{"formula": "Cu", "sg": "Fm-3m", "case": "in shear on (111) along [-1-12], other stresses relaxed", "xc": "DFT-r2SCAN", "remark": "this method missed its lab check; in r2SCAN an instability sets in before the peak", "theoretical strength in shear τ_th (first local maximum of the Cauchy stress) [GPa]": 10.3, "τ_ideal/G": 0.274}
{"formula": "WOI(a) → WI(a) + O(a) on the Si-terminated (112) face of the tetragonal polymorph of WSi2", "xc": "harmonic transition-state theory on optB88-vdW//rev-vdW-DF2", "remark": "the same calculation in rev-vdW-DF2 missed its lab check on barriers; the saddle has no imaginary mode on a rigid slab; the barrier may be too low, as DFT didn't follow the whole path", "log10 of the rate constant of the forward reaction in s⁻¹ at 200 °C": 0.6, "log10 of the rate constant of the forward reaction in s⁻¹ at 300 °C": 2.7, "log10 of the rate constant of the forward reaction in s⁻¹ at 400 °C": 4.2}